NaAg3Bi2Ni4V6O24 [#15] (temperature: 300) was studied in Boltzmann equation in r2SCAN+U, where its mean width of the phonons, as a share of their frequency, in r2SCAN+U at 300 K equals 5.5 % and its share of the lattice thermal conductivity that is tunnelling between modes in r2SCAN+U at 300 K equals 68 %.
BiNiO3 [Pnma] (temperature: 300) was studied in Boltzmann equation in r2SCAN+U, where its mean width of the phonons, as a share of their frequency, in r2SCAN+U at 300 K equals 1.8 % and its share of the lattice thermal conductivity that is tunnelling between modes at 300 K by the Boltzmann equation in r2SCAN+U equals 14.26 %.
Within Boltzmann equation in r2SCAN+U, Fe3Ge2O8 [Pnnm] (temperature: 300) is found to have a mean width of the phonons, as a share of their frequency, in r2SCAN+U at 300 K of 1.7 % and a share of the lattice thermal conductivity that is tunnelling between modes at 300 K by the Boltzmann equation in r2SCAN+U of 4.96 %.
Within Boltzmann equation in r2SCAN+U, sodium copper oxide (NaCuO2) [#59] (temperature: 300) is found to have a mean width of the phonons, as a share of their frequency, in r2SCAN+U at 300 K of 4.3 % and a share of the lattice thermal conductivity that is tunnelling between modes at 300 K by the Boltzmann equation in r2SCAN+U of 8.77 %.
thallium copper oxide (TlCuO) [#119] (temperature: 300) was studied in Boltzmann equation in r2SCAN+U, where its mean width of the phonons, as a share of their frequency, in r2SCAN+U at 300 K equals 8.4 %.
Er3Ni2Sb3O14 [#5] (temperature: 300) was studied in Boltzmann equation in r2SCAN+U, where its mean width of the phonons, as a share of their frequency, in r2SCAN+U at 300 K equals 4.1 % and its share of the lattice thermal conductivity that is tunnelling between modes at 300 K by the Boltzmann equation in r2SCAN+U equals 22.49 %.
sodium manganese iron oxide (NaMn2FeO6) [#12] (temperature: 300) was studied in Boltzmann equation in r2SCAN+U, where its mean width of the phonons, as a share of their frequency, in r2SCAN+U at 300 K equals 1.7 % and its share of the lattice thermal conductivity that is tunnelling between modes at 300 K by the Boltzmann equation in r2SCAN+U equals 3.90 %.
Within Boltzmann equation in r2SCAN+U, NaCa2Ni2V2O8(AsO4) [P21/c] (temperature: 300) is found to have a mean width of the phonons, as a share of their frequency, in r2SCAN+U at 300 K of 3.5 % and a share of the lattice thermal conductivity that is tunnelling between modes in r2SCAN+U at 300 K of 44 %.